formula, symmetry, theory, cell volume per atom [Å³ per atom]
Pd6GeSi2, P-62m, PBE, 14.8